MgZn2SSe2 (space group Cmc21)
functional: PBEsol
calculated smallest direct gap: 1.956 eV